First-principles data

| Formula | Symmetry | Case | Theory | Remark | Result |
|---|---|---|---|---|---|
| Ti4SbN2S | P-6m2 | - | DFT-HSE06 | - | density of electronic states g(E) within roughly 0.2 eV on either side of the Fermi level 0.324 states/eV per atom |
| alpha-SnSe | - | strained +6.75% in shear between [010] and [100] | optB88-vdW | without LO-TO splitting | highest phonon wavenumber at q = 0 (without LO–TO splitting) 176 cm^-1 |